| Compound | Space group | System | Method | Remark | Result |
|---|---|---|---|---|---|
| bare (110) face of tungsten | - | HfCl4 adsorbed on a full inhibitor layer of acetylacetone (enol) (bound by Hacac → C5H7O2* + ½ H2; 2.7 per nm²), less one molecule per cell,, 1.48 nm² cell | transition-state theory on optB88-vdW//r2SCAN+rVV10 | not checked against measurements; with estimated vibrations | Arrhenius activation energy of molecular desorption (250 °C) 2.54 eV; log10 of the rate constant of molecular desorption in s⁻¹ (150 °C) -12.0; log10 of the rate constant of molecular desorption in s⁻¹ (250 °C) -6.2; log10 of the rate constant of molecular desorption in s⁻¹ (350 °C) -2.3 |
| the gas-phase ligand exchange TiF4 + SiH2Cl2 → TiClF3 + SiH2ClF | - | - | ωB97X-D3(BJ) | - | Ti-F distance (reacting bond in the first reactant) 1.74 Å; Ti-F Mayer bond order (reacting bond in the first reactant) 0.98; Hirshfeld charge on the Ti in the first reactant 0.84 e; Si-Cl distance (reacting bond in the second reactant) 2.04 Å; Si-Cl Mayer bond order (reacting bond in the second reactant) 1.18; Hirshfeld charge on the Si in the second reactant 0.35 e |
| CN⁺ + H + 2e⁻ channel in electron ionization of gaseous HNC | - | parent molecule: hydrogen isocyanide | PBE0-D3(BJ)//ωB97X-D3(BJ) | - | thermochemical threshold energy at 0 K 18.74 eV |
| CH₃CH(CH₃)NCHCHNC(CH)CH₃* dissociation to CH₃CH(CH₃)NCCHNC(CH)CH₃* + H* on the CoAl(110) surface exposing both Al and Co | - | - | optB88-vdW//rev-vdW-DF2 | the same calculation in rev-vdW-DF2 missed its lab check; the program warned about an electronic state | activation barrier from the adsorbed reactant 0.81 eV |
| O₂_i molecule in a-In-Ga-Zn-O at an In:Ga:Zn atomic ratio of 3:1:1 | - | at a site beside a void where it rests at charge 0 as a triplet O2 molecule, with O bonded to no metal, and O bonded to no metal | DD-PBE0 | a learned potential made the glass; not checked against measurements, and a related check on crystals missed; one site in one model | effective correlation energy U -0.35 eV |
| transition state for the oxidative addition reaction Co(CH₂CHCH₂)(CO)₂ + SiH₄ → CoH(CH₂CHCH₂)(SiH₃)(CO)₂ in the gas phase | - | singlet path | ωB97X-D3(BJ) | - | magnitude of the imaginary frequency 130 cm-1; total Hirshfeld charge on the first reactant's atoms 0.07 e |
| CoSi₂ | Fm3̄m | vacancy-mediated migration of Ni, on Co's site, paired with a vacancy of Co | RPBE on r2SCAN geometries | not checked against measurements | solute-vacancy binding energy (positive if they attract) -0.01 eV |
| YCo₂B₂ | I4/mmm | (101) top surface, current along [010], single crystal with fully diffuse surfaces | r2SCAN + a Boltzmann size-effect model | not checked against measurements; its bulk resistivity comes from a calculation that missed its lab check | thin-film resistivity at 295 K (5 nm thick) 29.2 μΩ cm; thin-film resistivity at 295 K (10 nm thick) 21.9 μΩ cm; thin-film resistivity at 295 K (20 nm thick) 18.1 μΩ cm |
| the reaction HCl* → Cl* + H* on Si-terminated tetragonal MoSi2(112) precovered with 9.7 N per nm² | - | 1.24 nm² cell | RPBE//rev-vdW-DF2 | the layer has a lower arrangement that the search missed; the barrier may be too high, as the path starts above the reactants' lowest state; the surface itself rearranges; may include a further rebuilding of the surface | energy of the transition state relative to the gas-phase reactant 0.73 eV; energy of the transition state less that on the clean surface, both relative to the gas 0.44 eV |
| gaseous HfCp2(NH2)2 | - | name: diamidobis(cyclopentadienyl)hafnium | binary-encounter-Bethe (BEB) theory on Hartree-Fock orbitals with an ωB97M-V threshold | not checked against measurements; Hartree-Fock's electronic state may differ from DFT's | peak total electron-impact ionization cross section 31.1 Å²; electron energy at the peak of the ionization cross section 74 eV |
| alpha-quartz SiO₂ | - | As atom occupying a Si lattice site paired with H at an interstitial site, net spin 1 μB at charge +1 and 0 μB at charge 0, in a metastable form at charge 0 | HSE06 hybrid DFT | one charge is never the lowest (negative U); such energies were too low in their lab check | vertical emission energy if radiative (electron capture at charge +1) 3.83 eV; vertical photoionization energy (electron release from charge 0) 7.18 eV; vertical emission energy if radiative (hole capture at charge 0) 0.64 eV; vertical photoionization energy (hole release from charge +1) 3.99 eV |
| hydrogen-terminated silicon (110) surface with one H atom on each topmost Si | - | aniline adsorbed, 1.25 nm² cell, gas at 10 Pa | transition-state theory on r2SCAN+rVV10 | not checked against measurements | log10 of the equilibrium fractional coverage by the intact molecule, ignoring reactions (250 °C) -8.5 |
| the reaction Si2H6* → SiH3SiH2* + H* on Ru(0001) precovered with 5.9 O per nm² | - | 1.02 nm² cell | harmonic transition-state theory on rev-vdW-DF2 | this method missed its lab check on clean surfaces' barriers | log10 of the reaction probability per collision from the gas (300 °C, if the layer doesn't block it) 0.0 |
| the reaction SiBr2Cl* → SiBr2* + Cl* on Si-terminated Mo3Si(110) | - | - | RPBE//rev-vdW-DF2 | - | activation barrier from the adsorbed reactant 0.44 eV |
| reaction WBr₄(g) + e⁻ → WBr₃⁻(g) + Br(g) | - | - | r2SCAN-D4//ωB97X-D3(BJ) | not checked against measurements | thermochemical threshold energy at 0 K 1.53 eV |
| the gas-phase dissociation SiMe3(NH2) → SiMe3 + NH2 | - | - | ωB97M-V//ωB97X-D3(BJ) | not checked against measurements | bond dissociation energy at 0 K 4.72 eV |
| shorted FeCAP made of (111)-oriented Pca21 Hf₀.₅Zr₀.₅O₂ and Ru(0001) electrodes | - | 4 cation planes thick, ordered alloy, hcp Ru strained to fit the film, abrupt single-domain model, polarization counted from cubic fluorite | r2SCAN+rVV10 | not checked against measurements; rough, as the film has no bulk-like middle | out-of-plane polarization in the film's middle as a share of the bulk's 114 % |
| Cu | Fm3̄m | in shear on (110) along [001], other stresses relaxed | RPBE | - | true shear stress (at 1.4% shear strain) 0.99 GPa; true shear stress (at 3.5% shear strain) 2.47 GPa; true shear stress (at 7% shear strain) 4.88 GPa; true shear stress (at 10.5% shear strain) 7.09 GPa; true shear stress (at 14% shear strain) 9.01 GPa; true shear stress (at 17.5% shear strain) 10.7 GPa |
| one Ni atom on free-standing graphene with a divacancy whose 4 rim atoms are replaced by N and O in turn | - | where it lands | r2SCAN+rVV10 | - | Bader charge of Ni 0.84 e; shortest Ni-N distance 1.88 Å; shortest Ni-O distance 1.97 Å |
| InGaZnO₄ quenched into the amorphous state at 3 K ps⁻¹ | - | O atom (neighbours Ga at 1.86 Å (which has 4 O), Zn at 1.94 Å (4 O), In at 2.09 Å (5 O)), defect-free, quenched sample 1, 1 eV broadening, energy scale calibrated to ZnO's measured peak | r2SCAN with a full core hole | such values missed their lab check; a learned potential made the glass | onset of the O K-edge absorption (where the cross-section reaches 0.25 Mb) 531.83 eV; centroid of the O K-edge absorption (over 528 to 548 eV) 538.54 eV; peak energy of the O K-edge absorption (1st of 3 peaks) 533.4 eV; peak energy of the O K-edge absorption (2nd of 3 peaks) 537.6 eV; peak energy of the O K-edge absorption (3rd of 3 peaks) 543.4 eV |
| gas-phase reaction ZrF4(C2H4) → ZrF4 + C2H4 | - | - | r2SCAN-D4//PBE0-D3(BJ) | not checked against measurements | bond dissociation enthalpy at 298 K 30.8 kJ/mol |
| HfCl₂(OH)⁺ + Cl + 2e⁻ channel in electron ionization of gaseous HfCl₃(OH) | - | - | r2SCAN-D4//ωB97X-D3(BJ) | not checked against measurements | thermochemical threshold energy at 0 K 12.64 eV |
| gaseous Al(iBu)3⁺ | - | doublet, cation of: triisobutylaluminium (TIBA) | ωB97X-D3(BJ) | - | zero-point energy 9.940 eV |
| H₂O₂-mediated Ge–O bond scission in the GeO₂ model cluster Ge(OH)₃-OGeH₃ in water without cleavage of the etchant's O–O bond | - | 3 further explicit waters, etchant at 1 mol/L, associative path | ωB97M-V/SMD//B3LYP-D4 | this method missed its lab check | gas-phase electronic part of the Gibbs energy barrier at 25 °C -81.8 kJ/mol; continuum solvation part of the Gibbs energy barrier at 25 °C 74.3 kJ/mol; zero-point part of the Gibbs energy barrier at 25 °C 2.3 kJ/mol; thermal enthalpy part of the Gibbs energy barrier at 25 °C -4.8 kJ/mol; entropic (-TΔS) part of the Gibbs energy barrier at 25 °C 65.4 kJ/mol |